Calculated properties

According to DD-PBE0 on HSE06 geometries, Al-site Hf complexed with Al-site Hf (HfAl–HfAl) in wurtzite AlN [P6₃mc] (charge 0, spin 1, about Cs symmetry, nucleus: Al with 4 N at 1.85 to 1.90 Å, 3.03 Å from the atom with the most spin) (remark: the ground state is unsure) has a quadrupole coupling eQVzz/h of ²⁷Al of -3.45 MHz and a net spin on the atom (in its Voronoi cell) of 0.042 electrons.
According to DD-PBE0 on HSE06 geometries, F on O's site next to Mg on Al's site in θ-Al2O3 [C2/m] (charge -1, spin 1/2, on the O site with 3 Al at a mean 1.83 Å and the Al site with 6 O at a mean 1.93 Å, about C1 symmetry, nucleus: Al with 6 O at 1.78 to 2.04 Å, 3.23 Å from the atom with the most spin) (remark: this charge is never the stable one) has a quadrupole coupling eQVzz/h of ²⁷Al of -8.65 MHz and a net spin on the atom (in its Voronoi cell) of 0.013 electrons.
According to PBEsol on HSE06 geometries, Al on Si's site next to B on C's site in 4H-SiC [P63mc] (4H polytype, charge +1, spin 1/2, on the hexagonal site of Si and the quasi-cubic site of C, about Cs symmetry, nucleus: Al with 3 C at 1.93 Å and 1 B at 2.38 Å, part of the defect, 2.38 Å from the atom with the most spin) (remark: this charge is never the stable one; probably depends on the cell's size) has a quadrupole coupling eQVzz/h of ²⁷Al of 24.7 MHz and a net spin on the atom (in its Voronoi cell) of 0.004 electrons.
At the PBEsol on HSE06 geometries level, Al on Zr's site next to Cl on O's site in monoclinic ZrO2 [P21/c] (charge +1, spin 1/2, on the O site with 3 Zr at a mean 2.09 Å, about C1 symmetry, nucleus: Al with 5 O at 1.81 to 2.04 Å and 1 Cl at 2.31 Å, part of the defect, 3.16 Å from the atom with the most spin) (remark: this charge is never the stable one) shows a quadrupole coupling eQVzz/h of ²⁷Al of -4.07 MHz and a net spin on the atom (in its Voronoi cell) of -0.001 electrons.